Calculated properties

According to ωB97X-D3(BJ), gaseous SeI3 (name: selenium triiodide) has a shortest Se–I bond length (central atom to ligand) of 2.473 angstrom, a longest centre–ligand distance r_max(Se–I) of 2.629 angstrom, a smallest ∠(I–Se–I) of 99 deg and a ∠(I–Se–I)_max of 138 deg.